DFT results

We ran r²SCAN on orthorhombic In2PdSr [Cmcm, no. 63] and found that its vibrational free energy (50 K) is 18 meV/atom, its vibrational free energy (100 K) is 11 meV/atom, its vibrational free energy (200 K) is -18 meV/atom, its vibrational free energy (298 K) is -59 meV/atom, its vibrational free energy (600 K) is -228 meV/atom and its vibrational free energy (1000 K) is -512 meV/atom.